First-principles data

We ran LDA on r²SCAN+rVV10 geometries on a zero-bias junction of FE Hf0.5Zr0.5O2(001) (Pca2_1) with Ta-terminated TaN(111) on both sides (thickness 8 cation planes, ordered alloy, rock-salt TaN strained to the film's in-plane lattice, abrupt single-domain, P relative to the cubic fluorite reference, top interface reduced by 1/2 O per outermost cation, P oriented toward the top interface) (remark: not checked against measurements; an electrode reconstructed) and found that its electric field across the film thickness (negative when opposing the polarisation) is -1.8 MV/cm.